double perovskite strontium aluminum niobate, point defect Fe_Nb, 1 in 4 / DFT-PBEsol / net spin magnetization integrated over the cell 3 Bohr magnetons / maximum local spin moment 2.204 Bohr magnetons